First-principles data

Task: estimate the G0W0@r²SCAN + r²SCAN relaxation energies result for P at an interstitial site (P(i)) in wurtzite BeO (remark: a lower state may be missing; the host's gap may be too narrow; not converged with the cell's size; not checked against measurements).
Answer: transition level above valence band (+1/0) 5.21 eV and transition level above valence band (0/-1) 6.54 eV

Q: What does HSE06 give for interstitial Ni in GaAl7N8 [Cm] (an ordered alloy) (remark: a lower state may be missing; less sure for a partly filled d or f shell; the host's gap may be too narrow; this method missed its lab check)?
A: The transition level above valence band (+2/+1) is 1.82 eV, the transition level below conduction band (+2/+1) is 3.41 eV, the transition level above valence band (+1/0) is 2.89 eV and the transition level below conduction band (+1/0) is 2.34 eV.